Calculated properties

| Formula | Space group | Case | Functional | Remark | Result |
|---|---|---|---|---|---|
| Mn$_{5}$CdSe (manganese cadmium selenide) | P4/mmm | +0.8% isotropic strain within the (001) plane | DFT (PBEsol) | - | magnetization M 0.00 μ_B/atom |
| intermetallic TiCu | Pm-3m | keeping the ScCu lattice | DFT (PBE) | - | magnetization M 0.49 μ_B/atom |
| intermetallic MnFePd$_{2}$ | Pmmm | - | PET-OMat-S (machine-learned potential) | - | bulk modulus B 151 GPa |
| CuGaSiO4 | I212121 | under an applied pressure of 3 GPa | DFT (PBEsol) | - | electron effective mass 0.54 m0 |
| RhCo3 | Pmm2 | - | DFT (PBE) | - | maximum distance from Co to its first-shell neighbors 2.640 angstrom |
| B2 TaMo | - | - | DFT (PBE) | - | DOS within ~0.2 eV of E$_{F}$ 0.588 states/eV per atom |
| intermetallic Li$_{2}$CdPb | Fm-3m | - | PET-OMat-S (machine-learned potential) | without LO-TO splitting | highest-frequency Γ mode without LO–TO splitting 267 cm⁻¹ |
| VSn3S6Se2 | P2/m | +1.6% biaxial strain in the (001) plane | PBE+D3(BJ) | - | magnetization M 0.06 μ_B/atom |
| ScNbO$_{4}$ (scandium niobium oxide) | P2$_{1}$ | - | DFT (PBEsol) | doubtful | electron effective mass 2.43 m0 |
| MgSeO4 | Cmcm | - | r2SCAN meta-GGA | - | calculated bandgap energy 3.55 eV |
| Hf$_{2}$VTiO$_{8}$ (hafnium vanadium titanium oxide) | P-4m2 | - | DFT (PBEsol) | - | atomic volume 10.1 Å3/atom |
| Ba3ZrHf2O9 | P4/mmm | +3% uniaxial strain along [001] | DFT-LDA | doubtful | hole eff. mass (directional harmonic avg.) 1.232 m0 |
| HfZr$_{3}$O$_{8}$ (hafnium zirconium oxide) | P-4m2 | uniaxially strained by +2.4% along [001] | DFT (PBEsol) | - | electron effective mass 0.91 m0 |
| HfZr2Se6 | C2/m | +2.4% uniaxial strain along [100], other dimensions held | SevenNet-l3i5+D3(BJ) (machine-learned potential) | - | strain energy 4.225 meV atom⁻¹; σ (uniaxial, tension positive) 2.256 GPa |
| Ge$_{7}$Si$_{3}$ | R3m | external pressure of 2 GPa | rSCAN | - | atomic volume 21.5 Å3/atom |
| Rb3ScI6 | Fm-3m | on the lattice of K3ScI6 | DFT (PBE) | - | mean nearest-neighbour distance 3.218 angstrom; d$_{avg}$ (Rb site to first-shell neighbours) 4.197 angstrom |